DFT results

At the r²SCAN level, Ag substituting for Al at the Σ5 (310)[001] symmetric tilt grain boundary in L12 Al3Sc (most stable site, one solute atom per 1.06 nm²) shows a shortest Ag-Al distance from the solute of 2.67 angstrom, a shortest Ag-Sc distance from the solute of 3.09 angstrom and a Voronoi volume of the Ag solute of 16.9 Å^3.